Formula & Case & Theory & Remark & E$_{des}$(etch product) [eV] \\
\hline
amorphous HfO$_{2}$ with 6.7 F/nm² & reaction Hf(NMe2)3* + F* → Hf vacancy + HfF(NMe2)3(g) at a top Hf atom (originally bonded to 5 F and 1 O), 1.19 nm^2 surface supercell & RPBE//r2SCAN+rVV10 & not checked against measurements; one patch of a glass that a learned potential made; the surface is metastable, as it has a lower form & 0.96 \\